When a neutral Si vacancy in fluorite-type CoSi2 (space group Fm-3m) (24-atom cell) is calculated with DFT (r2SCAN), the density of states within about 0.4 eV of the Fermi energy is 0.424 states/eV per atom. When As substituting for S (next to 1 Nb and 2 Ta) in a sheet of Ta3NbS8 (1 in 24) is calculated with DFT (r2SCAN), the energy of substitution is 2.28 eV. We ran DFT (r2SCAN) on a Li2GaAlO4(010) slab (space group C2/m, monoclinic) (7.2 Å slab) (remark: doubtful: it includes the strain energy of another functional's geometry) and found that its E_surf is 1.98 J/m^2. We ran PBE+D3(BJ) on TaS2 (space group R-3m, rhombohedral) and found that its density of states within about 0.2 eV of the Fermi energy is 0.472 states/eV per atom. We ran DFT (PBEsol) on P substituting for S (next to 2 Ga and 1 In) in InGaS2 (space group Pmn21) (1 in 16) and found that its a is 3.778 Å, its b-axis lattice constant is 4.353 Å, its c-axis lattice parameter is 10.21 Å, its ⟨dNN⟩ (dopant site, 3-fold coordination) is 2.428 Å and its relative change in volume per atom is -1.765 %. We ran PET-OMat-S (machine-learned potential) on a TaSiC2(11-20) slab (space group P3m1, trigonal) (4.8 Å slab) and found that its E_surf is 1.84 J/m^2. We ran PET-OMat-S (machine-learned potential) on a NiMoP2(10-10) slab (space group P6_3/mmc, hexagonal) (14.5 Å slab) and found that its E_surf is 1.45 J/m^2. We ran DFT (PBEsol) on spinel CdIn2O4 and found that its polycrystalline longitudinal sound velocity is 5.315 km s⁻¹, its transverse acoustic velocity vT in polycrystalline form is 2.483 km s⁻¹ and its Debye temperature ΘD from the average sound velocity is 344.1 K. We ran DFT (PBE) on a Li3LaCSe(11-20) slab (space group P3m1, trigonal) (6.1 Å slab) and found that its ⟨dNN⟩ is 2.241 Å, its separation of the film's two opposite outermost atomic planes is 5.878 Å and its minimum atomic pair distance r_min is 2.051 Å. We ran HSE03 on ordered HgSe0.5Te0.5 (space group R3m, rhombohedral) and found that its theoretical bandgap is 0.00 eV. When TiTaAl4 (space group Amm2, orthorhombic) is calculated with DFT (PBEsol), the a is 3.970 Å, the b-axis lattice constant is 3.901 Å, the c-axis lattice parameter is 12.14 Å, the ρ is 5.947 g/cm^3, the ⟨dNN⟩ is 2.708 Å and the minimum atomic pair distance r_min is 2.695 Å. We ran DFT (r2SCAN) on a (001) film of Ta2NbGe6 (about 14 Å thick ({0001} on the underlying hexagonal axes), with W for the outermost Ta) and found that its density of states within about 0.2 eV of the Fermi energy is 0.464 states/eV per atom. When a substitutional zinc impurity at the gallium site (ZnGa) (site 1 of 2) in InGa2As3 (space group P2_1, monoclinic) (1 in every 8 substituted) is calculated with PET-OMat-S (machine-learned potential), the energy of substitution is 0.41 eV. When a substitutional bromine impurity at the sulfur site (BrS) (site 2 of 2) in alpha-NaS (dopant: Br, 8.33%) is calculated with DFT (PBE), the a is 7.680 Å, the c-axis lattice parameter is 5.420 Å, the avg. dopant–NN distance is 2.895 Å and the relative change in volume per atom is 0.922 %. We ran DFT (PBE) on an AuGaAl(110) slab (space group F-43m, cubic) (10.8 Å slab) and found that its density of states within about 0.2 eV of the Fermi energy is 0.367 states/eV per atom. When a neutral P vacancy (site 1 of 2) in Al3P2As (space group P3m1) (24-atom cell) is calculated with DFT (r2SCAN) (remark: doubtful: the moment doesn't fit the electron count, so bands are partly filled on this k-mesh), the cell spin magnetic moment is 0.778 μB and the largest on-site spin moment is 0.055 μB.